DFT results

When AsGa4N3 (space group P3m1) is calculated with LDA, the volume is 14 Å³/atom.
We ran r2SCAN on HfMoN2 (space group P-6) (uniaxial strain ∥ [0001]: +3%) and found that its theoretical band gap is 0.0 eV.
When MoO9W2 (space group Cmmm) (-4.5% equibiaxial strain in (010), other strain components zero) is calculated with HSE06@PBE, the theoretical band gap is 1.9 eV.
When Hf2TaNi2Si3 (space group Cm) is calculated with SevenNet-0 (machine-learned potential) (remark: without LO-TO splitting), the highest zone-center phonon frequency is 421 cm-1.